Experimentally, AlLaO3 (phase not stated) has a refractive index of 4.98 (at 299792 nm, at 1 THz). Calculations on cubic AlLaO₃ with GW (G0W0 from HSE06) (remark: doubtful: the result may have an error that comes from the set-up or the analysis) yield an onset of strong absorption (10 per μm) of 6.476 eV, a refractive index at 193 nm of 2.686 and an extinction coefficient at 193 nm of 0.099. With DFT-HSE06, we obtain for SnPbTe2 [P4/mmm] (3 + 3 superlattice) a density of 7.220 g/cm³, a mean distance to the nearest neighbour of 3.193 Å, a lattice constant a of 4.555 Å, a lattice constant c of 19.32 Å, a mean distance from Pb to its 6 nearest neighbours of 3.234 Å and a mean distance from Sn to its 6 nearest neighbours of 3.208 Å. With rev-vdW-DF2, we obtain for Ti2Al3Pt3 [R-3m] (1 + 1 superlattice) a volume of 15.2 Å³/atom. With DFT-r2SCAN, we obtain for tetragonal Rh₂MoTa [P4/mmm] (superlattice with 4/4 periodicity) a density of states within about 0.4 eV of the Fermi level of 0.685 states/eV per atom. Calculations on CdHgRu4P2 [Amm2] (1 + 1 superlattice) with PET-OMat-S (machine-learned potential) yield a shear modulus (Hill average) of 42.55 GPa, a Young's modulus (Hill average) of 115.9 GPa, a highest zone-centre vibration of the computed cell of 459.6 cm⁻¹, a Poisson's ratio (Hill average) of 0.362, a longitudinal speed of sound in a polycrystal of 4.369 km/s and a transverse speed of sound in a polycrystal of 2.033 km/s. Calculations on hexagonal Rh₃Ir₃Pu₂B₄ [P6/mmm] (superlattice with 1/1 periodicity) with DFT-r2SCAN yield a calculated band gap of 0.00 eV. Calculations on rhombohedral BiCsS₂ [R3m] with PET-OMAD-S (machine-learned potential) yield a volume of 29.6 Å³/atom. Calculations on monoclinic CrTiLiNaSe₄ [P2/m] (superlattice with 1/1 periodicity) with LAK yield a density of states within about 0.4 eV of the Fermi level of 0.318 states/eV per atom, a spin polarisation near the Fermi level of 98.82 % and a largest spin moment on one atom of 3.230 μB. With DFT-HSE06, we obtain for monoclinic ordered K₀.₅Rb₀.₅EuO₂ [P2/m] (superlattice with 1/1 periodicity) a largest spin moment on one atom of 5.927 μB. Calculations on monoclinic RhCoLa₂Sr₂ [C2/m] (superlattice with 2/2 periodicity) with r2SCAN+rVV10 yield a density of states within about 0.4 eV of the Fermi level of 0.929 states/eV per atom. With PET-OMAD-S (machine-learned potential), we obtain for Hf2Zr2C2SeS [P3m1] (2 + 2 superlattice) a bulk modulus of 160 GPa. With DFT-PBEsol, we obtain for orthorhombic ordered YCo₂Si₀.₅Ge₀.₅ [Amm2] (superlattice with 1/1 periodicity) a volume of 15.2 Å³/atom.